{"compound": "adsorbed CH2CHC(O)CHCCHC on Ru(0001)", "method": "optB88-vdW//rev-vdW-DF2", "remark": "the same calculation in rev-vdW-DF2 missed its lab check", "formation energy relative to CH4(g), H2O(g) and H2(g) [eV]": 6.10}